Task: estimate the DFT-r2SCAN result for monoclinic Sc<sub>8</sub>RhPd<sub>2</sub> intermetallic [C2/m, No. 12].
Answer: V/N 21 Å^3/atom

Q: What does r2SCAN+U+rVV10 give for trigonal F6 In1 Sb1 V1 [P3, No. 143]?
A: The conduction-band effective mass is 0.82 m0.